First-principles data

| Crystal | Case | Theory | Remark | log₁₀ of the equilibrium fractional surface coverage of the undissociated molecule at 250 °C, reactions excluded |
|---|---|---|---|---|
| amorphous SiO2 with 4.1 OH/nm² | tetrakis(ethylmethylamido)hafnium adsorbed on a full inhibitor layer of (dimethylamino)trimethylsilane (bound by SiMe3(NMe2) + H* → SiC3H9* + C2H7N; 2.8 per nm²), lateral cell area 1.45 nm², under 10 Pa of gas | transition-state theory on HSE06-D3(BJ)//r²SCAN+rVV10 | not checked against measurements; one patch of a glass that a learned potential made; the slab has a lower form; with estimated vibrations | -10.1 |